Simulation summary

scandium sesquitelluride (Sc2Te3) [No. 70] (biaxially strained by +1.5% in the (100) plane) was studied in DFT-HSE06, where its longest Te bond length in the first coordination shell equals 2.981 Å and its lattice strain perpendicular to the (100) planes equals -0.930 %.

tellurite (tellurium(IV) oxide) (under 6 GPa) was studied in HSE06+D3, where its longest Te bond length in the first coordination shell equals 2.114 Å and its (V − V_0)/V_0 equals -12.95 %.

Cd5Hg2STe6 [No. 8] (biaxially strained by +1.2% in the (001) plane) was studied in DFT-HSE06, where its longest Te bond length in the first coordination shell equals 2.891 Å and its lattice strain perpendicular to the (001) planes equals -1.358 %.

Sn4S3Te [No. 65] (under 6 GPa) was studied in DFT-r2SCAN, where its longest Te bond length in the first coordination shell equals 2.997 Å and its (V − V_0)/V_0 equals -8.944 %.

AgInTeS [No. 24] was studied in DFT-r2SCAN, where its longest Te bond length in the first coordination shell equals 2.811 Å.

C6H14P4O4Te2 [No. 2] (biaxially strained by -2.4% in the (001) plane) was studied in rVV10, where its longest Te bond length in the first coordination shell equals 2.049 Å and its lattice strain perpendicular to the (001) planes equals 2.246 %.

Within DFT-r2SCAN, HfSnS2Te2 [No. 74] (biaxially strained by -2.4% in the (001) plane) is found to have a longest Te bond length in the first coordination shell of 2.944 Å and a lattice strain perpendicular to the (001) planes of 2.429 %.

Within DFT-r2SCAN, In5Te6 [C2/m] (-1.5% biaxial strain in the (010) plane) is found to have a longest Te bond length in the first coordination shell of 3.118 Å and a lattice strain perpendicular to the (010) planes of 1.170 %.

Within DFT-HSE06, Rb2Cu2STe [No. 38] (-3% [010] uniaxial strain) is found to have a longest Te bond length in the first coordination shell of 2.453 Å.

Within DFT-r2SCAN, Pb2HgSnTeSe3 [No. 6] (under 3 GPa) is found to have a longest Te bond length in the first coordination shell of 3.282 Å and a (V − V_0)/V_0 of -6.315 %.

Within DFT-HSE06, RhSnTe [No. 14] (biaxially strained by -3% in the (010) plane) is found to have a longest Te bond length in the first coordination shell of 2.875 Å and a lattice strain perpendicular to the (010) planes of 1.828 %.

AgSnGe2Te4 [No. 10] (+0.75% [010] uniaxial strain) was studied in DFT-r2SCAN, where its longest Te bond length in the first coordination shell equals 3.077 Å.